Calculated properties

PBE gives zinc-blende Si0.5Ge0.5 (biaxially strained by +1.5% in the (001) plane, cell otherwise fixed) a reciprocal of the direction-averaged inverse hole effective mass of 0.109 mₑ, an E_strain of 5.292 meV per atom and an avg. in-plane stress (+ = tension) of 2.478 GPa.
RPBE predicts that Al3PAs2 in Cmc21 (+3% uniaxial strain along [010], other dimensions held) has a reciprocal of the direction-averaged inverse hole effective mass of 0.350 mₑ.
r2SCAN predicts that ordered Hf0.5Zr0.5O2 in Pc, monoclinic (-1.6% biaxial strain parallel to (001)) has a reciprocal of the direction-averaged inverse hole effective mass of 2.109 mₑ, an E_strain of 8.356 meV per atom and an avg. in-plane stress (+ = tension) of -7.073 GPa.
PBEsol gives Na2Be2AsSb in P-6m2 a reciprocal of the direction-averaged inverse hole effective mass of 0.307 mₑ, an arithmetic mean of the Voigt and Reuss shear moduli of 28.87 GPa, a Young's modulus (Voigt–Reuss–Hill average) of 70.04 GPa, a c11 of 136.3 GPa and a c12 of 36.48 GPa.
PBEsol predicts that LaYAl2O6 in I-42m (-1% biaxial strain in the (001) plane) has a reciprocal of the direction-averaged inverse hole effective mass of 0.970 mₑ.
rev-vdW-DF2 predicts that ordered InSe0.75S0.25 in P3m1, trigonal (remark: doubtful: the gap is so narrow that the bands may be inverted) has a reciprocal of the direction-averaged inverse hole effective mass of 0.092 mₑ.
PBE+D3(BJ) predicts that W3MoS8 in P-6m2 (+1.5% shear strain between [1-100] and [0001]) has a reciprocal of the direction-averaged inverse hole effective mass of 0.673 mₑ, an E_strain of 0.266 meV per atom and a shear stress σ_s of 0.324 GPa.
LDA gives ordered MoSe1.5Te0.5 in Imm2, orthorhombic (biaxially strained by +3% in the (010) plane, cell otherwise fixed) (remark: doubtful: the gap is so narrow that the bands may be inverted) a reciprocal of the direction-averaged inverse hole effective mass of 0.925 mₑ.
GFN1-xTB (tight binding) gives WMo2S6 in P3m1 (remark: doubtful: it relaxed to a cell whose proportions differ from the given one's by over 8%) a reciprocal of the direction-averaged inverse hole effective mass of 0.771 mₑ.
PBEsol predicts that SnGeO4 in Pnc2 (-3% biaxial strain in the (001) plane) (remark: doubtful) has a reciprocal of the direction-averaged inverse hole effective mass of 3.305 mₑ.
AM05 gives ZrGeSi2O8 in C2/m, monoclinic (P = 6 GPa) a reciprocal of the direction-averaged inverse hole effective mass of 1.472 mₑ.
BLYP predicts that CuBiNF in P3m1, trigonal has a reciprocal of the direction-averaged inverse hole effective mass of 2.471 mₑ.
PBE gives Li3SrInTe4 in P-43m, cubic a reciprocal of the direction-averaged inverse hole effective mass of 1.030 mₑ, an arithmetic mean of the Voigt and Reuss shear moduli of 8.05 GPa, a Young's modulus (Voigt–Reuss–Hill average) of 21.96 GPa, a c11 of 39.96 GPa and a c12 of 20.17 GPa.
r2SCAN predicts that ordered In0.5Ga0.5S in I222, orthorhombic has a reciprocal of the direction-averaged inverse hole effective mass of 0.533 mₑ.
PBE gives ordered Ge1.5Si1.5N4 in Cc, monoclinic (-1.2% biaxial strain parallel to (001)) (remark: doubtful) a reciprocal of the direction-averaged inverse hole effective mass of 1.475 mₑ.
rSCAN predicts that huntite-type LaFe3B4O12 (-0.75% biaxial strain parallel to (0001)) (remark: not the ground state; doubtful) has a reciprocal of the direction-averaged inverse hole effective mass of 2.522 mₑ.
TASK predicts that ordered Al0.5Ga0.5As in P-4m2, tetragonal (using the AlGaP2 cell parameters) has a reciprocal of the direction-averaged inverse hole effective mass of 0.250 mₑ.
GLLB-SC gives rock-salt RbF in Fm-3m, cubic a reciprocal of the direction-averaged inverse hole effective mass of 3.400 mₑ.
PBEsol predicts that MgZn3O4 in P3m1 (+2.4% biaxial strain in the (0001) plane, other dimensions held) has a reciprocal of the direction-averaged inverse hole effective mass of 0.768 mₑ, an E_strain of 12.60 meV per atom and an avg. in-plane stress (+ = tension) of 6.971 GPa.
PBE predicts that La4N2Se3 in Pnnm, orthorhombic (using the La4N2S3 cell parameters) has a reciprocal of the direction-averaged inverse hole effective mass of 0.995 mₑ.
PBEsol gives InScZnO4 in R3m, rhombohedral (+1% [11-20] uniaxial strain) a reciprocal of the direction-averaged inverse hole effective mass of 1.845 mₑ.
LDA gives ordered Ge1.5Sn1.5N4 in R3, rhombohedral (remark: doubtful) a reciprocal of the direction-averaged inverse hole effective mass of 1.706 mₑ.
PBE gives YInGeSiO7 in P1, triclinic (+1% biaxial strain parallel to (001)) (remark: doubtful) a reciprocal of the direction-averaged inverse hole effective mass of 2.203 mₑ.
PBEsol gives K2WO4 in C2/m, monoclinic (+1.6% biaxial strain parallel to (001)) a reciprocal of the direction-averaged inverse hole effective mass of 3.270 mₑ, an E_strain of 1.692 meV per atom and an avg. in-plane stress (+ = tension) of 0.895 GPa.